Computed values

At the r²SCAN level, dissolved Zn in TaN (P$\bar{6}$m2) (Δμ$_{i}$ ≤ 0 and vacancy E$_{f}$ ≥ 0 as the only bounds on the rich limits, no limits from other compounds) (remark: this method missed its lab check; may not be converged with the cell's size; this route is in doubt) shows an equilibrium activation energy for diffusion by the N vacancy mechanism, relative to its most stable site (Ta-rich limit) of 8.01 eV and an equilibrium activation energy for diffusion by the N vacancy mechanism, relative to its most stable site (N-rich limit) of 15.97 eV.